## monoclinic AuZrPO<sub>5</sub> [#15]
DFT (PBEsol) results
formation enthalpy: -2.19 eV per atom

## OsOBr2 [Immm]
r2SCAN+D3(BJ) results
formation enthalpy: -0.72 eV per atom

## monoclinic CsInSe<sub>2</sub> [#15]
DFT-LDA results
formation enthalpy: -0.90 eV per atom

## rhombohedral Y<sub>2</sub>Ga<sub>2</sub>Se [#166]
r2SCAN meta-GGA results
formation enthalpy: -1.35 eV per atom

## tetragonal Li<sub>2</sub>TlAsTe<sub>4</sub> [#121]
r2SCAN meta-GGA results
formation enthalpy: -0.46 eV per atom

## cubic Ba<sub>2</sub>RhVO<sub>6</sub> [#225]
rSCAN results
remark: doubtful: it includes the strain energy of another functional's geometry
formation enthalpy: -2.40 eV per atom

## TiAuAl [F-43m]
DFT-LDA results
formation enthalpy: -0.51 eV per atom

## cubic Li<sub>3</sub>PS<sub>4</sub> [#215]
BLYP results
formation enthalpy: -0.96 eV per atom